Task: estimate the DFT (r2SCAN) result for a Zn atom (bonded to 4 O; 3.92 Å from the defect) at interstitial H (charge -1; as H on metal; nearest metals Zn at 1.7 Å, Zn at 1.8 Å, Zn at 2.2 Å, Zn at 2.7 Å and Zn at 2.7 Å) in amorphous In-Zn oxide (In:Zn = 1:5) (remark: such values missed their lab check; a learned potential made the glass; usually not the lowest form at this charge).
Answer: ⁶⁷Zn NQCC (C_Q) 34.4 MHz and quadrupolar asymmetry 0.27

Q: What does HSE06 on r2SCAN geometries give for a Zn atom (bonded to 4 O; 3.39 Å from the defect) at interstitial H (charge -1; as H on metal; nearest metals Zn at 1.6 Å, Zn at 1.7 Å, Ga at 3.3 Å, Zn at 3.4 Å and Zn at 3.5 Å) in amorphous Ga-Zn mixed oxide with a molar Ga-to-Zn ratio of 1:5 (remark: such values missed their lab check; a learned potential made the glass; usually not the lowest form at this charge; includes a lasting rearrangement of the glass)?
A: The ⁶⁷Zn NQCC (C_Q) is 18.3 MHz.

Task: estimate the LAK on r2SCAN geometries result for a Zn atom (neighbours O at 1.93, 1.99, 2.15 and 2.38 Å; H at 1.68 Å; nearest metal Zn at 2.62 Å; 1.68 Å from the defect) at an O vacancy holding two H (charge 0; as two H on metals; the missing O was bonded to 2 In and 2 Zn; nearest metals In at 2.1 Å, Zn at 2.2 Å, Zn at 2.4 Å, In at 2.8 Å and Zn at 3.0 Å) in amorphous In-Zn mixed oxide with a molar In-to-Zn ratio of 1:2 (remark: such values missed their lab check; a learned potential made the glass; includes a lasting rearrangement of the glass).
Answer: ⁶⁷Zn NQCC (C_Q) -19.8 MHz and quadrupolar asymmetry 0.43